Calculated properties

Ba2O (space group P4/nmm) by vdW-DF2 => N(E) within ~0.2 eV of E_F 0.814 states/eV per atom
intermetallic Ti2PdAl3 (space group R-3m, rhombohedral), lattice fixed to that of Zr2PdAl3 by PBEsol+SOC => N(E) within ~0.2 eV of E_F 0.849 states/eV per atom, highest spin magnetic moment among all atomic sites 0.668 μB, largest absolute orbital contribution to an atom's magnetic moment 0.005 μB
intermetallic Mg4RhCu (space group I422, tetragonal), shear strain of +6.75% between the [110] and [001] directions by OFR2 => N(E) within ~0.2 eV of E_F 0.271 states/eV per atom
Al4NP2Bi (space group P-4m2, tetragonal), lattice fixed to that of Al4NP2Sb by r2SCAN => N(E) within ~0.2 eV of E_F 0.063 states/eV per atom